Computed values

Formula; Symmetry; System; Functional; Result
orthorhombic Bi2O2S; Pnnm; (001) surface, 7.6 Å slab; CHGNet 0.3.0 (machine-learned potential); surface energy 0.37 J/m²
orthorhombic CdPdCa; Pnma; (010) surface, 8.6 Å slab; HSEsol; calculated band gap 0.00 eV
TaW3N4; P-6m2; (11-20) surface, 7.2 Å film; PET-OMat-S (machine-learned potential); surface energy 1.86 J/m²
Mn3AlTe6; P1; P substituting for Te (next to 5 Mn), 1 in 18; PBEsol+DMFT; "largest lasting moment of a d shell in the paramagnet 3.522 μB; largest instantaneous moment of a d shell 3.681 μB"